{"formula": "Pd (palladium)", "sg": "Fm-3m", "case": "Ar interstitial (Ar_i), other low-lying configuration, Ar substitutes for a kicked-out Pd, 13 Pd nearest neighbours, distorted Pd sublattice, 0.06 Å off the nearest ideal Pd site", "xc": "PBEsol on rescaled r²SCAN geometries", "remark": "not checked against measurements; run without spin, though r2SCAN would give the crystal moments; the small cell strains the interstitial, raising its energy", "energy relative to r2SCAN's most stable site (Ar next to 13 Pd, host Pd displaced off the lattice sites), without zero-point energy [eV]": 0.11}
{"formula": "TiC (titanium carbide)", "sg": "Fm-3m", "case": "Cl interstitial (Cl_i), a further low-energy defect structure, host C dislodged to an off-lattice position by Cl taking its site, 6 Ti and 5 C around the Cl atom, which lies 0.05 Å from the closest ideal C site", "xc": "RPBE on rescaled r²SCAN geometries", "remark": "not checked against measurements; the lowest interstitial has a host atom off its site, which may take a high barrier to reach", "energy relative to the most stable r2SCAN site (Cl with 6 Ti and 4 C neighbors, host C displaced off the lattice sites) excluding zero-point energy [eV]": 0.04}
{"formula": "Ni-Al compound Ni2Al3", "sg": "P-3m1", "case": "C interstitial (C_i), other low-lying C configuration, 5 Al nearest neighbours, Ni atoms displaced from ideal positions, 0.71 Å to nearest ideal Ni site", "xc": "r²SCAN+rVV10 on rescaled r²SCAN geometries", "remark": "not checked against measurements", "energy above the r2SCAN ground-state configuration (C coordinated by 1 Ni and 4 Al, ZPE not included) [eV]": 0.04}
{"formula": "RhSi", "sg": "Pnma", "case": "interstitial I, another low site, I takes a site of Si and pushes that atom out, I next to 6 Rh and 3 Si, host Si displaced off the lattice sites, 0.10 Å from the nearest ideal Si site", "xc": "r2SCAN", "remark": "not checked against measurements; the lowest interstitial has a host atom off its site, which may take a high barrier to reach; the small cell strains the interstitial, raising its energy", "energy relative to the most stable r2SCAN site (I with 6 Rh and 4 Si neighbors, host Si displaced off the lattice sites) excluding zero-point energy [eV]": 0.05}